compound & symmetry & system & functional & remark & result \\
\hline
HfRhAu2 & Pmmn & - & DFT (r2SCAN) & - & EFG V$_{zz}$ (Au) -3.66 ×10²¹ V/m²; quadrupole asymmetry parameter for gold 0.16; Au quadrupolar coupling magnitude 48.5 MHz; frequency of the uppermost Au NQR line 24.3 MHz \\
Sr2Cu & Pnma & - & r2SCAN+rVV10 & - & ω$_{p}$ 1.81 eV; root-mean-square Fermi velocity 2.91 ×10⁵ m/s; product of resistivity and mean free path 48.3 ×10⁻¹⁶ Ω m²; smallest principal plasma frequency 1.55 eV; ħω_p (max) 2.23 eV; ρ$_{0λ}$ along the best axis 34.2 ×10⁻¹⁶ Ω m² \\
CrRh$_{2}$ & No. 63 & - & r2SCAN + spin-orbit coupling & - & μ$_{orb}$ of Cr (spins ∥ [1 0.11 0]) 0.019 μB; orbital moment μ$_{L}$ of Cr with magnetisation parallel to [3 $\bar{1}$ 0] 0.009 μB \\
CaAuScTe$_{3}$ & No. 63 & - & r2SCAN+rVV10 & - & Au quadrupolar coupling magnitude 112 MHz; frequency of the uppermost Au NQR line 58.1 MHz \\
MgAl$_{2}$SiN$_{4}$ & No. 121 & gadolinium-for-magnesium substitution (Gd$_{Mg}$), at the allowed chemical potentials that minimize its formation energy & r2SCAN with HSE06 band edges & further charges may be stable & E$_{form}$ at the VBM (q = +1) -1.30 eV; E$_{form}$ at the VBM (q = 0) 3.10 eV \\
LiMg$_{4}$PdAu$_{2}$ & No. 166 & - & DFT (r2SCAN) & - & quadrupole asymmetry parameter for gold 0.00; Au quadrupolar coupling magnitude 16.7 MHz; frequency of the uppermost Au NQR line 8.36 MHz \\
CeSnOS2 & P4/nmm & - & DFT (r2SCAN) & - & n(Ce 5d) per atom summed over filled states 1.3; occupied Ce 5d band center relative to the Fermi level -4.29 eV; n(Ce 4f) per atom summed over filled states 1.0; occupied Ce 4f band center relative to the Fermi level -1.19 eV; n(Sn 5s) per atom summed over filled states 1.7; occupied Sn 5s band center relative to the Fermi level -6.16 eV \\
Cs$_{2}$Ce$_{4}$Cu$_{4}$S$_{9}$ & No. 12 & - & DFT (r2SCAN) & - & ⟨V$_{Bader}$⟩(Cs) 35.2 Å³; ⟨V$_{Bader}$⟩(Ce) 20.2 Å³; ⟨V$_{Bader}$⟩(Cu) 14.9 Å³; ⟨V$_{Bader}$⟩(S) 28.9 Å³ \\
amorphous Mo54Al17Ni17Zr12 & - & - & DFT (r2SCAN) & a learned potential made the glass; the density missed its lab check & E-modulus 128.582 GPa; mean coordination by solid-angle shells 12.498; mean bond length by solid-angle shells 2.827 Å \\
PdSiSe$_{3}$ & No. 12 & holes in the valence band & r2SCAN + spin-orbit coupling & The undoped crystal's own electrons and holes change the coefficient by 10 μV/K or more up to 10¹⁸ per cm³ at 900 K, and the second set's often at heavier doping and lower temperature too. Those values hang on the gap, and on giving electrons and holes the same relaxation time. r2SCAN usually makes a gap too narrow & maximum power factor per unit relaxation time (PF/τ) at 300 K 16 ×10¹⁰ W/(m K² s) \\
V5Mn6Al & Immm & - & r2SCAN + spin-orbit coupling & - & magnetic anisotropy constant K 0.017 MJ/m³; E$_{MCA}$ 0.0016 meV per magnetic atom; μ₀H_a 0.14 T \\
Ti$_{3}$Te$_{2}$Se$_{2}$ & No. 12 & - & DFT (r2SCAN) & - & spin stiffness D 3130 meV Å²; A$_{ex}$ 4.0 pJ/m \\
Y$_{2}$FeIr$_{2}$ & No. 71 & - & r2SCAN + spin-orbit coupling & - & μ$_{orb}$ of Y (spins ∥ [0 1 −0.12]) 0.003 μB; μ$_{orb}$ of Fe (spins ∥ [0 1 −0.12]) 0.059 μB; μ$_{orb}$ of Ir (spins ∥ [0 1 −0.12]) 0.042 μB; m$_{orb}$(Y) for M ∥ a -0.007 μB; m$_{orb}$(Fe) for M ∥ a 0.041 μB; m$_{orb}$(Ir) for M ∥ a 0.031 μB \\
SrZr$_{4}$(AsO$_{4}$)$_{6}$ & No. 148 & temp. 300 K & DFT (r2SCAN) & - & median heat-carrier MFP 1.8 nm; median group velocity of heat-carrying phonons 1.6 km/s; median heat-carrier lifetime 1.1 ps \\
Fe$_{2}$Pd$_{8}$As & No. 12 & - & r2SCAN + spin-orbit coupling & - & μ$_{orb}$ of Fe (spins ∥ b) 0.055 μB; μ$_{orb}$ of As (spins ∥ b) -0.003 μB; μ$_{orb}$ of Fe (spins ∥ [0.14 0 1]) 0.059 μB; μ$_{orb}$ of As (spins ∥ [0.14 0 1]) -0.001 μB \\
MnH2S2 & C2/m & - & r2SCAN+rVV10 shifted to the HSE06 gap & - & direct optical absorption coefficient α at λ = 589 nm 24 per μm \\